Relaxed structures from a DFT study of the etch step COF2(g) → COF (on 1 Cu and 1 O) + F (on 2 Cu), with the surface's Cu-Cu formed, and Cu-Cu, Cu-Cu, Cu-O and Cu-O parted (COF2 breaking its C-F bond) on bare Cu2O(111)

They can include metastable forms and reference structures, such as a clean host or a free molecule. Learned potentials proposed many of the starting structures, and made any amorphous part.

A slab (1 C, 64 Cu, 2 F and 33 O atoms), relaxed in r2SCAN+rVV10 with the first 48 atoms held:
100
Lattice="11.9648 0 0 -5.9824 10.3618 0 0 0 25" pbc="T T F"
O 3.5 1.739 6
O 9.482 1.739 6
O 0.509 6.92 6
O 6.491 6.92 6
Cu -1.04 2.603 6.627
Cu 4.942 2.603 6.627
Cu -4.031 7.784 6.627
Cu 1.951 7.784 6.627
Cu 3.378 0.077 6.687
Cu 9.361 0.077 6.687
Cu 2.124 2.662 6.716
Cu 8.107 2.662 6.716
Cu 0.387 5.258 6.687
Cu 6.369 5.258 6.687
Cu -0.867 7.843 6.716
Cu 5.116 7.843 6.716
O 0.505 3.472 7.111
O 6.487 3.472 7.111
O -2.486 8.653 7.111
O 3.496 8.653 7.111
Cu -2.011 4.684 7.224
Cu 3.971 4.684 7.224
Cu -5.002 9.865 7.224
Cu 0.98 9.865 7.224
O -0.15 0.395 8.472
O 5.833 0.395 8.472
O -3.141 5.576 8.472
O 2.841 5.576 8.472
Cu 0.05 3.676 8.914
Cu 6.032 3.676 8.914
Cu -2.941 8.857 8.914
Cu 3.041 8.857 8.914
Cu 1.334 1.229 9.211
Cu 4.325 1.218 9.158
Cu 7.316 1.229 9.211
Cu 10.307 1.218 9.158
Cu -1.658 6.41 9.211
Cu 1.334 6.399 9.158
Cu 4.325 6.41 9.211
Cu 7.316 6.399 9.158
Cu 2.772 3.872 9.252
Cu 8.754 3.872 9.252
Cu -0.219 9.053 9.252
Cu 5.763 9.053 9.252
O 2.842 2.11 9.836
O 8.824 2.11 9.836
O -0.149 7.291 9.836
O 5.833 7.291 9.836
O -0.24 3.762 10.739
O 5.776 3.861 10.744
O -3.244 8.936 10.743
O 2.717 9.006 10.728
Cu 1.268 4.709 11.277
Cu -4.757 9.848 11.303
Cu -1.744 9.878 11.294
Cu -0.254 2.036 11.415
Cu 5.759 2.143 11.445
Cu 4.288 4.746 11.391
Cu -3.189 7.221 11.446
Cu 2.755 7.293 11.432
Cu 4.223 9.819 11.45
Cu 1.253 9.946 11.36
Cu -1.721 4.597 11.467
Cu 7.286 4.683 11.46
Cu 2.925 1.857 11.677
Cu 8.751 2.01 11.664
Cu -0.178 6.984 11.668
Cu 5.786 7.258 11.665
O 5.707 0.398 12.033
O 2.761 5.557 12.041
O 11.713 0.315 12.091
O -3.164 5.514 12.176
Cu 2.553 4.212 13.354
Cu -0.361 9.418 13.36
O 3.086 1.396 13.497
O 8.663 1.914 13.499
O -0.115 6.49 13.478
O 5.754 7.241 13.506
Cu 7.111 2.882 13.724
Cu 5.702 5.402 13.724
Cu 4.142 8.107 13.747
Cu -5.39 10.112 13.696
Cu 8.545 0.086 13.753
Cu 10.372 2.535 13.814
Cu 1.247 7.686 13.839
Cu 4.365 2.661 13.909
Cu 0.067 4.687 13.867
Cu 1.49 2.179 13.991
Cu 8.41 5.235 13.967
Cu -1.586 7.455 14.028
Cu 7.41 7.841 14.027
Cu -2.932 9.988 14.029
O 2.579 8.758 14.377
O -0.001 3.006 14.536
O 5.691 3.745 14.48
O -2.979 8.331 14.76
O 8.169 4.725 15.823
C 7.193 4.707 16.515
F 6.327 5.666 16.622
F 6.918 3.753 17.345

A slab (1 C, 64 Cu, 2 F and 33 O atoms), relaxed in r2SCAN+rVV10 with the first 48 atoms held:
100
Lattice="11.9648 0 0 -5.9824 10.3618 0 0 0 25" pbc="T T F"
O 3.5 1.739 6
O 9.482 1.739 6
O 0.509 6.92 6
O 6.491 6.92 6
Cu -1.04 2.603 6.627
Cu 4.942 2.603 6.627
Cu -4.031 7.784 6.627
Cu 1.951 7.784 6.627
Cu 3.378 0.077 6.687
Cu 9.361 0.077 6.687
Cu 2.124 2.662 6.716
Cu 8.107 2.662 6.716
Cu 0.387 5.258 6.687
Cu 6.369 5.258 6.687
Cu -0.867 7.843 6.716
Cu 5.116 7.843 6.716
O 0.505 3.472 7.111
O 6.487 3.472 7.111
O -2.486 8.653 7.111
O 3.496 8.653 7.111
Cu -2.011 4.684 7.224
Cu 3.971 4.684 7.224
Cu -5.002 9.865 7.224
Cu 0.98 9.865 7.224
O -0.15 0.395 8.472
O 5.833 0.395 8.472
O -3.141 5.576 8.472
O 2.841 5.576 8.472
Cu 0.05 3.676 8.914
Cu 6.032 3.676 8.914
Cu -2.941 8.857 8.914
Cu 3.041 8.857 8.914
Cu 1.334 1.229 9.211
Cu 4.325 1.218 9.158
Cu 7.316 1.229 9.211
Cu 10.307 1.218 9.158
Cu -1.658 6.41 9.211
Cu 1.334 6.399 9.158
Cu 4.325 6.41 9.211
Cu 7.316 6.399 9.158
Cu 2.772 3.872 9.252
Cu 8.754 3.872 9.252
Cu -0.219 9.053 9.252
Cu 5.763 9.053 9.252
O 2.842 2.11 9.836
O 8.824 2.11 9.836
O -0.149 7.291 9.836
O 5.833 7.291 9.836
O -0.227 3.761 10.74
O 5.75 3.854 10.737
O -3.244 8.923 10.746
O 2.732 9.012 10.732
Cu 1.273 4.726 11.272
Cu -4.752 9.848 11.299
Cu -1.74 9.858 11.3
Cu -0.231 2.038 11.425
Cu 5.742 2.136 11.436
Cu 7.262 4.665 11.448
Cu 4.278 4.762 11.386
Cu -3.196 7.203 11.439
Cu 2.767 7.298 11.436
Cu 4.235 9.833 11.448
Cu 1.263 9.947 11.363
Cu -1.714 4.591 11.454
Cu 2.879 1.817 11.674
Cu 8.742 2.029 11.666
Cu -0.145 6.998 11.664
Cu 5.807 7.22 11.669
O 5.706 0.392 12.025
O 11.727 0.319 12.101
O 8.787 5.485 12.145
O 2.759 5.568 12.061
Cu 2.553 4.154 13.307
Cu -0.334 9.448 13.384
O 3.007 1.305 13.486
O 8.655 1.966 13.505
O -0.044 6.528 13.473
O 5.795 7.184 13.515
Cu -5.431 10.004 13.692
Cu 8.577 0.135 13.755
Cu 10.356 2.596 13.824
Cu 7.099 2.91 13.772
Cu 0.09 4.714 13.842
Cu 5.728 5.361 13.799
Cu 1.316 7.733 13.821
Cu 4.218 8.118 13.754
Cu 4.303 2.568 13.853
Cu 1.442 2.152 13.981
Cu 8.551 5.214 13.961
Cu -1.538 7.461 14.01
Cu 7.439 7.78 14.059
Cu -2.954 9.911 14.052
O 5.596 3.676 14.42
O 2.656 8.8 14.358
O -0.01 3.046 14.544
O -2.948 8.257 14.807
O 8.488 5.141 15.895
F -1.465 5.785 16.571
C -2.712 5.48 16.745
F -3.031 5.587 17.995

A slab (1 C, 64 Cu, 2 F and 33 O atoms), relaxed in r2SCAN+rVV10 with the first 48 atoms held:
100
Lattice="11.9648 0 0 -5.9824 10.3618 0 0 0 25" pbc="T T F"
O 3.5 1.739 6
O 9.482 1.739 6
O 0.509 6.92 6
O 6.491 6.92 6
Cu -1.04 2.603 6.627
Cu 4.942 2.603 6.627
Cu -4.031 7.784 6.627
Cu 1.951 7.784 6.627
Cu 3.378 0.077 6.687
Cu 9.361 0.077 6.687
Cu 2.124 2.662 6.716
Cu 8.107 2.662 6.716
Cu 0.387 5.258 6.687
Cu 6.369 5.258 6.687
Cu -0.867 7.843 6.716
Cu 5.116 7.843 6.716
O 0.505 3.472 7.111
O 6.487 3.472 7.111
O -2.486 8.653 7.111
O 3.496 8.653 7.111
Cu -2.011 4.684 7.224
Cu 3.971 4.684 7.224
Cu -5.002 9.865 7.224
Cu 0.98 9.865 7.224
O -0.15 0.395 8.472
O 5.833 0.395 8.472
O -3.141 5.576 8.472
O 2.841 5.576 8.472
Cu 0.05 3.676 8.914
Cu 6.032 3.676 8.914
Cu -2.941 8.857 8.914
Cu 3.041 8.857 8.914
Cu 1.334 1.229 9.211
Cu 4.325 1.218 9.158
Cu 7.316 1.229 9.211
Cu 10.307 1.218 9.158
Cu -1.658 6.41 9.211
Cu 1.334 6.399 9.158
Cu 4.325 6.41 9.211
Cu 7.316 6.399 9.158
Cu 2.772 3.872 9.252
Cu 8.754 3.872 9.252
Cu -0.219 9.053 9.252
Cu 5.763 9.053 9.252
O 2.842 2.11 9.836
O 8.824 2.11 9.836
O -0.149 7.291 9.836
O 5.833 7.291 9.836
O -0.232 3.76 10.748
O 5.708 3.816 10.744
O -3.315 8.962 10.733
O 2.749 9.152 10.719
Cu 4.348 9.956 11.239
Cu 1.241 4.746 11.327
Cu 7.27 4.694 11.262
Cu 4.23 4.75 11.345
Cu 5.681 2.096 11.423
Cu -1.714 4.627 11.443
Cu -3.238 7.236 11.412
Cu 2.777 7.438 11.421
Cu -1.806 9.81 11.423
Cu 1.238 9.956 11.441
Cu -0.243 2.06 11.505
Cu -4.784 9.807 11.508
Cu 2.686 1.895 11.656
Cu 8.579 2.21 11.655
Cu 5.695 7.111 11.663
Cu -0.046 7.267 11.666
O 2.748 5.676 11.952
O 5.657 0.369 12.092
O 8.761 5.51 12.072
O 11.732 0.363 12.267
O 2.525 1.651 13.485
O 8.335 2.382 13.487
Cu 2.618 4.663 13.539
O 5.543 6.9 13.504
O 0.08 7.254 13.507
Cu 7.729 5.198 13.642
Cu 4.546 10.243 13.618
Cu 10.057 3.056 13.74
Cu -1.642 7.935 13.691
Cu 1.093 2.77 13.823
Cu 0.004 5.406 13.754
Cu 7.198 7.681 13.843
Cu 4.06 7.919 13.848
Cu 1.526 8.394 13.774
Cu -3.31 10.193 13.753
Cu 5.558 0.096 13.925
Cu 8.26 0.574 13.866
Cu 3.91 2.676 14.096
Cu 6.74 3.005 14.109
Cu 5.333 5.184 14.118
O -0.338 3.728 14.343
O -3.234 8.488 14.368
O 2.999 9.323 14.451
O 5.228 3.567 14.918
O 5.157 0.024 15.831
F -0.607 8.282 16.496
C -1.025 9.502 16.607
F -1.689 9.652 17.709

A slab (64 Cu and 32 O atoms), relaxed in r2SCAN+rVV10 with the first 48 atoms held:
96
Lattice="11.9648 0 0 -5.9824 10.3618 0 0 0 25" pbc="T T F"
O 3.5 1.739 6
O 9.482 1.739 6
O 0.509 6.92 6
O 6.491 6.92 6
Cu -1.04 2.603 6.627
Cu 4.942 2.603 6.627
Cu -4.031 7.784 6.627
Cu 1.951 7.784 6.627
Cu 3.378 0.077 6.687
Cu 9.361 0.077 6.687
Cu 2.124 2.662 6.716
Cu 8.107 2.662 6.716
Cu 0.387 5.258 6.687
Cu 6.369 5.258 6.687
Cu -0.867 7.843 6.716
Cu 5.116 7.843 6.716
O 0.505 3.472 7.111
O 6.487 3.472 7.111
O -2.486 8.653 7.111
O 3.496 8.653 7.111
Cu -2.011 4.684 7.224
Cu 3.971 4.684 7.224
Cu -5.002 9.865 7.224
Cu 0.98 9.865 7.224
O -0.15 0.395 8.472
O 5.833 0.395 8.472
O -3.141 5.576 8.472
O 2.841 5.576 8.472
Cu 0.05 3.676 8.914
Cu 6.032 3.676 8.914
Cu -2.941 8.857 8.914
Cu 3.041 8.857 8.914
Cu 1.334 1.229 9.211
Cu 4.325 1.218 9.158
Cu 7.316 1.229 9.211
Cu 10.307 1.218 9.158
Cu -1.658 6.41 9.211
Cu 1.334 6.399 9.158
Cu 4.325 6.41 9.211
Cu 7.316 6.399 9.158
Cu 2.772 3.872 9.252
Cu 8.754 3.872 9.252
Cu -0.219 9.053 9.252
Cu 5.763 9.053 9.252
O 2.842 2.11 9.836
O 8.824 2.11 9.836
O -0.149 7.291 9.836
O 5.833 7.291 9.836
O -0.26 3.734 10.737
O 5.751 3.792 10.744
O -3.252 8.971 10.727
O 2.725 8.962 10.74
Cu 1.235 4.689 11.298
Cu 4.252 4.687 11.347
Cu 7.288 4.703 11.274
Cu -4.757 9.91 11.27
Cu -1.73 9.901 11.257
Cu -0.238 2.016 11.448
Cu 5.729 2.07 11.439
Cu -1.732 4.606 11.441
Cu -3.217 7.244 11.402
Cu 2.761 7.233 11.431
Cu 4.214 9.837 11.426
Cu 1.255 9.873 11.422
Cu 2.757 1.757 11.667
Cu 8.705 1.97 11.664
Cu -0.154 7.034 11.669
Cu 5.714 7.022 11.67
O 5.721 0.348 12.102
O 11.702 0.297 12.134
O -3.192 5.528 12.096
O 2.745 5.494 12.06
Cu 2.646 4.021 13.261
Cu 6.117 9.238 13.336
O 2.702 1.071 13.433
Cu -0.604 9.326 13.36
O 8.594 1.842 13.506
O -0.091 6.613 13.488
O 5.58 6.552 13.485
Cu 8.055 4.655 13.629
Cu 8.655 0.017 13.762
Cu 10.227 2.64 13.807
Cu 0.013 4.8 13.82
Cu 4.186 7.721 13.795
Cu 1.321 7.757 13.803
Cu 1.27 2.155 13.871
Cu -3.263 9.631 13.893
Cu 4.082 2.178 13.955
Cu 6.991 2.547 14.02
Cu 5.549 4.775 13.98
Cu 7.205 7.24 14.009
Cu -1.705 7.326 13.988
O 2.768 8.683 14.346
O -0.122 3.124 14.456
O -3.246 7.976 14.643
O 5.424 3.12 14.689
